| Crystal | Space group | System | Method | Near-Fermi-level density of states (DOS, window half-width ≈ 0.4 eV) [states/eV per atom] |
|---|---|---|---|---|
| BiNi2Sc4Zr | Fmmm | Pb atom occupying a Bi lattice site, 1 in every 4 substituted | HISS | 0.638 |